## H/Si(111) at 1 ML coverage (one H atop each surface Si), band of the antisymmetric Hf-N stretch of N bonded to two C and Hf (mixed with the rock of CH3 bonded to C; skeletal bend at N bonded to two C and Hf; one mode per cell) at the reacting site after the step Si-H* + Hf(NEtMe)4 → Si-Hf(NEtMe)3* + HNEtMe, cell area 1.2 nm²
r²SCAN+rVV10 results
remark: not checked against measurements; this method's intensities are noisy on Si and Ge, and weak ones by twofold or more; the product may have lower forms
IR intensity per cell with the field normal to the surface: 0.0 km/mol

## amorphous SiO2 with 4.1 OH/nm², band of the rock of CH2 bonded to C and N (mixed with the rock of CH3 bonded to C; 2 modes per cell) at the reacting site after the step O-H* + O-Hf(NEtMe)3* → (O)2Hf(NEtMe)2* + HNEtMe (earlier: Hf(NEtMe)4 binds at O-H and loses NEtMe as HNEtMe), cell area 1.5 nm²
DFT (PBEsol) results
remark: not checked against measurements; one small patch, and a learned potential made the glass; the product may have lower forms
IR intensity per cell with the field normal to the surface: 0.6 km/mol